First-principles data

Compound & Symmetry & Functional & Energy of formation [eV per atom] \\
\hline
potassium aluminum antimonide (KAlSb) & C2/m & PET-OMAD-S (machine-learned potential) & -0.3 \\